DFT results

Crystal	Case	Theory	Remark	Ligand uptake energy (negative = exothermic) [eV]
sixfold-coordinated site on the α-AlF$_{3}$ (01$\bar{1}$2) surface	reaction Al* + F* + Hhfac(g) → Al(hfac)* + HF(g) at a top Al atom (originally bonded to 6 F), 1.92 nm² surface cell	r2SCAN+rVV10	not checked against measurements	-1.24
β-ZrF$_{4}$(100) + 1 ZrF$_{4}$ unit	reaction ZrH* + F* + H2(g) → ZrH2* + HF(g) at the added Zr atom (originally bonded to 6 F), 1.54 nm² surface cell	r2SCAN+rVV10	not checked against measurements	1.78
non-crystalline ZrF$_{4}$	reaction Zr* + CO(g) → Zr(CO)* at a top Zr atom (originally bonded to 6 F), 1.39 nm² surface cell	ωB97M-V//r2SCAN+rVV10	not checked against measurements; one site of one small amorphous model	-0.31
fluorinated monoclinic HfO2(-111), with 18.3 F per nm²	reaction Hf(NMe2)2* + F* + Ga(NMe2)3(g) → Hf(NMe2)3* + GaF(NMe2)2(g) at a top Hf atom (originally bonded to 6 F; already out on the surface, 6.3 Å from its lattice site), in a rebuilt form of the surface, 1.31 nm² cell	HSE06-D3(BJ)//r2SCAN+rVV10	not checked against measurements; includes a rearrangement of the surface; the last uptake includes an O atom's return to its site; the surface has many rebuilt forms, and lower ones may exist; the surface is metastable, as it has a lower form	0.48
SnF$_{4}$ (001) surface	reaction Sn(C2H5)2* + F* + C2H6(g) → Sn(C2H5)3* + HF(g) at a top Sn atom (originally bonded to 6 F), 1.65 nm² surface cell	HSE06-D3(BJ)//r2SCAN+rVV10	not checked against measurements; a state may be metastable	1.73